According to PBEsol, Rh3Pt5 in I-4m2 has an atomic volume of 14 Å^3/atom.

According to PBEsol, Ni2Ru in P2/m has a Ru-site bond length averaged over the 12 nearest neighbours of 2.535 Å.